Simulation summary

crystal  system  method  remark  enthalpy at 298 K relative to the separated reactants [kJ/mol]
pre-reactive complex for gas-phase ligand exchange between Ta(CH₃)₃Cl₂ and AlCl₃ to form Ta(CH₃)₂Cl₃ and Al(CH₃)Cl₂  in the singlet electronic state  PBE0-D3(BJ)//ωB97X-D3(BJ)  not checked against measurements  -71.9